Calculated properties

ordered Mg0.5Zn0.5Se (P-4m2), Cu substituting for Zn, atomically ordered alloy
functional: r²SCAN+rVV10 with HSE06 band edges
remark: this method missed its lab check
highest stable charge: 1 e
lowest stable charge: -1 e

rhombohedral bismuth telluride (R-3m), Nb substituting for Bi
functional: r²SCAN+rVV10 with HSE06 band edges
remark: a further charge may be stable; this method missed its lab check
highest stable charge: 2 e

rutile MgF2 (P42/mnm), Pb on Mg's site
functional: r²SCAN with HSE06 band edges
highest stable charge: 2 e
lowest stable charge: -1 e

wurtzite beryllium oxide (P63mc), Na substituting for Be
functional: DFT-HSE06
remark: a lower state may be missing; a further charge may be stable; not checked against measurements
highest stable charge: 1 e
lowest stable charge: -1 e

ordered Ga0.75Al0.25P (P-43m), Bi substituting for Ga, atomically ordered alloy
functional: r²SCAN with HSE06 band edges
remark: a further charge may be stable
highest stable charge: 2 e
lowest stable charge: 0.00 e

Bi3SbTe6 (R-3m), N substituting for Te, ordered alloy, 6c site with 3 Bi nearest neighbors at an average distance of 3.07 Å
functional: r²SCAN+rVV10 with HSE06 band edges
remark: a lower state may be missing; this method missed its lab check
highest stable charge: 0.00 e
lowest stable charge: -1 e

Ta on Se's site in free-standing monolayer 2H-WSe2
functional: dielectric-dependent range-separated hybrid r²SCAN
highest stable charge: 1 e
lowest stable charge: -1 e

Al2SbAs (P-4m2), interstitial Cl, an ordered alloy
functional: DD-RSH-CAM
remark: a lower state may be missing; this method missed its lab check
highest stable charge: 1 e
lowest stable charge: -1 e

cubic dysprosium oxide, Ce substituting for Dy, Wyckoff 8a site, 6-fold coordinated by O, mean neighbour distance 2.28 Å
functional: r²SCAN with HSE06 band edges
remark: not checked against measurements
highest stable charge: 1 e

ordered Hf0.5Zr0.5O2 (P21), Sr substituting for Zr, atomically ordered alloy
functional: r²SCAN with HSE06 band edges
remark: the carriers may be the host's own; a charge may not be stable
highest stable charge: 2 e

Aurivillius-phase SrBi2Ta2O9 (Cmc21), Be on Bi's site
functional: DFT-HSE06
remark: a further charge may be stable; not checked against measurements
highest stable charge: 3 e
lowest stable charge: -1 e

cristobalite-like germanium diselenide (I-42d), Pd interstitial
functional: DFT-HSE06
remark: a lower state may be missing; a further charge may be stable; this method missed its lab check
highest stable charge: 1 e
lowest stable charge: 0.00 e

MgZn3Se4 (P-43m), vanadium (V, which isn't a vacancy) on Mg's site, an ordered alloy
functional: DFT-HSE06
remark: this method missed its lab check
highest stable charge: 1 e
lowest stable charge: 0.00 e

zinc-blende AlP (F-43m), vanadium (V, which isn't a vacancy) on Al's site
functional: DFT-HSE06
remark: a charge may not be stable; this method missed its lab check
highest stable charge: 1 e

Al4Sb3As (P-43m), Rh on Al's site, an ordered alloy
functional: DFT-HSE06
remark: a lower state may be missing
highest stable charge: 1 e

tetragonal lead titanate, Be substituting for Ti
functional: DD-RSH-CAM
remark: a further charge may be stable
highest stable charge: 0.00 e
lowest stable charge: -2 e

ferroelectric lithium tantalate (R3c), Ba substituting for Ta
functional: DFT-HSE06
highest stable charge: 3 e
lowest stable charge: -3 e

YAG (Y3Al5O12) (Ia-3d), Rh on Y's site
functional: r²SCAN with HSE06 band edges
highest stable charge: 2 e
lowest stable charge: -2 e

ordered ZnSe0.25S0.75 (P-43m), K substituting for Zn, atomically ordered alloy
functional: DFT-HSE06
remark: a lower state may be missing; a further charge may be stable; not checked against measurements
highest stable charge: 1 e
lowest stable charge: -1 e

GaAl3P4 (P-43m), Cr on Ga's site, an ordered alloy
functional: DD-RSH-CAM
remark: this method missed its lab check
highest stable charge: 1 e
lowest stable charge: -1 e

ordered GeSe0.75S0.25 (P-1), Si substituting for Se, ordered alloy, Wyckoff position 2i, coordinated by 3 Ge at an average distance of 2.57 Å
functional: DFT-HSE06
remark: a further charge may be stable; a charge may not be stable
highest stable charge: 4 e

CdI2-type hafnium disulfide, Pt substituting for Hf
functional: DFT-HSE06
remark: a charge may not be stable
highest stable charge: 0.00 e
lowest stable charge: -1 e

antimonselite (antimony selenide), Cr interstitial
functional: DFT-HSE06
remark: a lower state may be missing; a further charge may be stable; this method missed its lab check
highest stable charge: 3 e

ordered AlSb0.125As0.875 (F-43m), Cl substituting for Sb, atomically ordered alloy
functional: DD-RSH-CAM
remark: a further charge may be stable
highest stable charge: 2 e
lowest stable charge: 0.00 e